With r²SCAN, we obtain for La4Y2O9 in C2/m (-2.25% biaxial strain in the (100) plane, other dimensions held) a hole conductivity effective mass (directional harmonic mean) of 1.583 m0, an elastic strain energy of 17.38 meV/atom and a mean biaxial stress (tension positive) of -8.162 GPa.

With r²SCAN, we obtain for LiBiGe₂O₆ in P4/mmm (remark: doubtful) a hole conductivity effective mass (directional harmonic mean) of 1.347 m0.

With PBE+D3(BJ), we obtain for Mo₄SSe₇ in Cm (+0.8% uniaxial strain along [010]) a hole conductivity effective mass (directional harmonic mean) of 0.880 m0, an elastic strain energy of 0.618 meV/atom and a stress along the uniaxial loading direction (positive for tension) of 1.385 GPa.

Calculations on Cu2InGaO4 in P2/m (-2% uniaxial strain along [100]) with DFT-LDA (remark: doubtful) yield a hole conductivity effective mass (directional harmonic mean) of 1.068 m0.

With DFT-LDA, we obtain for ZrSiC₂ in Cm a hole conductivity effective mass (directional harmonic mean) of 0.767 m0.

With GGA-PBE, we obtain for Sn₃SiO₈ in Pmmm a hole conductivity effective mass (directional harmonic mean) of 1.859 m0.

With GGA-PBE, we obtain for Sc₄GaN₅ in R3̄m a hole conductivity effective mass (directional harmonic mean) of 0.656 m0.

Calculations on TiSiC₂ in R3m with r²SCAN yield a hole conductivity effective mass (directional harmonic mean) of 1.368 m0.

With GGA-PBE, we obtain for SnGe₄Si₇ in Cm (+0.75% uniaxial strain along [010]) a hole conductivity effective mass (directional harmonic mean) of 0.142 m0, an elastic strain energy of 0.508 meV/atom and a stress along the uniaxial loading direction (positive for tension) of 0.965 GPa.

Calculations on a two-dimensional crystal of Ba₂SnGeTe₄ with GLLB-SC yield a hole conductivity effective mass (directional harmonic mean) of 0.331 m0.

With PBE+D3(BJ), we obtain for WMoS2Se2 in P3m1 (+2% uniaxial strain along [11-20]) a hole conductivity effective mass (directional harmonic mean) of 0.725 m0, an elastic strain energy of 4.353 meV/atom and a stress along the uniaxial loading direction (positive for tension) of 3.794 GPa.

With LAK, we obtain for La₂ScAlO₆ in P4/mmm a hole conductivity effective mass (directional harmonic mean) of 0.776 m0.

Calculations on Sc₄In₃AlN₈ in Pm with mBJ yield a hole conductivity effective mass (directional harmonic mean) of 0.583 m0.

Calculations on Na₂TaNbO₆ in R3 (+1.5% biaxial strain in the (0001) plane, other dimensions held) with AM05 (remark: doubtful) yield a hole conductivity effective mass (directional harmonic mean) of 2.829 m0.

With GGA-PBEsol, we obtain for geikielite (MgTiO₃) in R3̄ (remark: doubtful) a hole conductivity effective mass (directional harmonic mean) of 2.181 m0.

Calculations on HfZr₂SnSe₈ in I4̄ with DFT-LDA yield a hole conductivity effective mass (directional harmonic mean) of 0.354 m0.